PBEsol on HSE06 geometries run on α-Al₂O₃, substitutional gold impurity at the aluminum site, charge 0, spin 1, about C3 symmetry, nucleus: Au with 6 O at 2.06 to 2.16 Å, part of the defect and with the most spin (remark: transition-metal guests' couplings missed their lab check; the orbital term is left out, and may be large) finished: ¹⁹⁷Au Fermi contact term a_iso = -93.0 MHz, ¹⁹⁷Au anisotropic hyperfine coupling b (A_∥ = a + 2b) = -1.43 MHz